Calculated properties

| Formula | Symmetry | Method | Computed Eg [eV] |
|---|---|---|---|
| Au2PtBa | #63 | DFT-PBE | 0.00 |
| garnet-type In2Ca3Si3O12 | - | hybrid DFT (HSE06) | 5.67 |